- 4H-CSi, vacancy on C's site, 4H phase, carbon k position, net charge +2 on the defect: r2SCAN (remark: a lower structure may have been missed; this charge state may not be the stable one) distance of the 3 nearest-neighbour Si atoms from the vacant lattice site 2.00 Å, radial distance r from the vacancy to its 4th nearest silicon atom 2.08 Å
- beta-N4Si3, vacancy on N's site, charge state +1, 6h nitrogen position: HSE06 (remark: its small supercell probably lowers the symmetry; a lower structure may have been missed; this charge state may not be the stable one) distance of the 2 nearest-neighbour Si atoms from the vacant lattice site 1.72 Å, separation between the vacant lattice site and its 3rd nearest silicon atom 1.86 Å